W4S6TeSe (Pm) was studied in HSE06+D3(BJ), where its calculated bandgap equals 1.32 eV.
Within LDA, Ga substituting for Pt (next to 6 Se) in Pt4S4Se3Te (P3m1) (1 in 12) (remark: doubtful: it includes the strain energy of another functional's geometry) is found to have a substitution energy of -0.69 eV.
Within DD-RSH-CAM, a P dopant on an O site (PO) (site 2 of 8) in ordered Hf0.75Zr0.25O2 (Pm) (1 in 16) is found to have a calculated energy separation between the highest filled and lowest empty states of 2.095 eV, a total spin moment ms of the cell of 1 μB and a maximum atom-resolved spin moment of 0.449 μB.
Within HSEsol, TaIr8Al27 (C2/m) (middle pair) (remark: doubtful: it includes the strain energy of another functional's geometry) is found to have a binding energy Eb of the defect pair (negative for attraction) of 0.702 eV.
Neutral interstitial As (As_{i}) in In2GaAs3 (P2_1) (24-atom cell) was studied in AM05 (remark: doubtful), where its total spin moment ms of the cell equals 0.183 μB and its maximum atom-resolved spin moment equals 0.026 μB.
a CaLa4Zn5(101) slab (P4/mmm) (10.8 Å film) was studied in MACE-MPA-0 (machine-learned potential), where its surface energy γ equals 0.86 J/m2.
Al substituting for In in InBi (P4/nmm) (1 in 16) was studied in HISS, where its electronic density of states near the Fermi level (within about 0.4 eV) equals 0.265 states/eV per atom.
Within HISS, a two-dimensional crystal of TaNi2Te3 (P2_1/m) (2 layers) is found to have an electronic density of states near the Fermi level (within about 0.2 eV) of 0.246 states/eV per atom.
Within PBEsol, Ag2SiTe3 (Imm2) (remark: without LO-TO splitting) is found to have a highest-frequency Γ mode without LO–TO splitting of 348 cm^-1.
an Y2Mo2Ge2C(100) slab (C2/m) (13.7 Å film) was studied in PBEsol, where its electronic density of states near the Fermi level (within about 0.2 eV) equals 0.473 states/eV per atom.
Within HISS, ZrGa2Al (I-4m2) is found to have a calculated bandgap of 0.00 eV.
Within PBEsol, Hf11ZrFe2Ni2 (Amm2) is found to have an electronic density of states near the Fermi level (within about 0.4 eV) of 1.024 states/eV per atom and a mixing energy relative to Hf6FeNi and Zr6FeNi in the I4/mmm structure of -3.82 meV per atom.
Within MACE-MPA-0 (machine-learned potential), Bi substituting for Hg in SrHgO2 (R-3m) (1 in 7) is found to have a substitution energy of -0.07 eV.
Within HSE12, a slab cut parallel to the (11-20) plane of LaY4Al2 (about 8 Å thick (on the ordered crystal's own axes), with In for the outermost Al) is found to have a calculated bandgap of 0.00 eV.
The (101) surface of rutile VO2 (P42/mnm) (4.8 Å film) was studied in PBEsol+SOC, where its electronic density of states near the Fermi level (within about 0.2 eV) equals 0.240 states/eV per atom, its maximum atom-resolved spin moment equals 1.036 μB and its magnitude of the largest atomic orbital magnetic moment equals 0.015 μB.
La9Al3N2 (P-3m1) was studied in OFR2, where its electronic density of states near the Fermi level (within about 0.4 eV) equals 0.881 states/eV per atom.